compound  system  theory  remark  net s spin on the atom (in its PAW sphere) [electrons]  net p spin on the atom (in its PAW sphere) [electrons]
amorphous phase of InGaZnO4 (3 K/ps quench)  O atom (neighbours Ga at 1.99 Å (which has 5 O), Zn at 2.00 Å (4 O), In at 2.27 Å (6 O), In at 2.44 Å (6 O); H at 2.19 Å; 2.2 Å from the defect) at interstitial H (charge 0; as H on metal; nearest metals Zn at 1.7 Å, Ga at 2.2 Å, Ga at 2.7 Å, In at 2.9 Å and Zn at 3.2 Å)  HSE06 on r2SCAN geometries  a learned potential made the glass; this form is never the stable one in HSE06  0.009  0.197